Within DD-r2SCAN, Sc on Hf's site in HfO2 (Pca21) (net spin 2 μB at charge +1 and 1 μB at charge 0) (remark: the same atoms are lower as another defect) is found to have a configuration-coordinate difference ΔQ between the q = +1 and q = 0 equilibrium geometries of 3.35 amu^½ Å and a largest shift in atomic position between the relaxed +1 and 0 charge states of 0.17 angstrom.